Simulation summary

IrTlS<sub>2</sub> in P6<sub>3</sub>/mmc, no. 194 | r2SCAN+rVV10 | bulk elastic modulus 83 GPa
Fe<sub>11</sub>O<sub>16</sub> in Pm, no. 6 | r2SCAN+U | density 4.81 g/cm3
SnCo<sub>2</sub>Y in Fm-3m, no. 225 | r2SCAN meta-GGA | density 7.95 g/cm3 | decomposition energy (negative if stable) 197 meV per atom | cohesive energy 4.44 eV per atom | density of states at the Fermi level 0.27 per eV per atom
InAgZr<sub>2</sub> in I4/mmm, no. 139 | optB86b-vdW | volume 20.5 Å³ per atom
CoHfBC in P4/nmm, no. 129 | r2SCAN meta-GGA (remark: the magnetic order is undecided) | highest magnetic moment on any atom 0.13 Bohr magnetons | saturation magnetisation μ_0M_s 0.03 T | abs(P(E<sub>F</sub>)) 25 % | FM stabilisation energy against the most favourable competing order 1 meV per magnetic atom
DySiS<sub>3</sub> in R-3, no. 148 | r2SCAN+rVV10 | density 4.06 g/cm3 | decomposition energy (negative if stable) 74 meV per atom
LaAsO3 in P21/m | r2SCAN meta-GGA | density 6.13 g/cm3 | decomposition energy (negative if stable) -48 meV per atom | cohesive energy 5.73 eV per atom
Ni2FeSe4 in Fd-3m, double counting: fixed, kelvin: 600 | PBEsol+DMFT at 600 K with a fixed double counting | magnetic-ion PDOS normalized to the total DOS at the poorer DMFT gap edge (0 when the gap is absent or determined by a wide band) 0.0 %